Computed values

Mo3N4W (Cmm2) | PBEsol+SOC | DOS near EF (about ±0.2 eV): 0.538 states/eV per atom
ε-dititanium nitride, -3% (110) biaxial strain, out-of-plane dimension fixed | LDA | DOS near EF (about ±0.2 eV): 0.452 states/eV per atom | energy relative to the unstrained structure: 43.83 meV atom⁻¹ | mean in-plane stress σ∥ (positive = tensile): -21.02 GPa
GeVZr (P4/nmm) | HSE06 | DOS near EF (about ±0.2 eV): 0.327 states/eV per atom | Hill shear modulus: 87.63 GPa | Young's modulus E in the Hill approximation: 223.0 GPa | single-crystal elastic constant C11: 225.3 GPa | single-crystal elastic constant C12: 170.2 GPa | single-crystal elastic constant C13: 88.59 GPa
AuNb (Cmme) | HSE06 | DOS near EF (about ±0.2 eV): 0.529 states/eV per atom | average vF: 5.884 10⁵ m/s
InAlBi2 (R3m) | PBEsol | DOS near EF (about ±0.2 eV): 0.061 states/eV per atom
Ge2La2Se (R-3m), cell parameters taken from La2Ge2Te | LDA | DOS near EF (about ±0.2 eV): 0.393 states/eV per atom
InBPSb (P21/m) | PBEsol | DOS near EF (about ±0.2 eV): 0.338 states/eV per atom
BiIrTi6 (Pm-3), +0.5% isotropic strain within the (001) plane | r²SCAN+SOC | DOS near EF (about ±0.2 eV): 0.984 states/eV per atom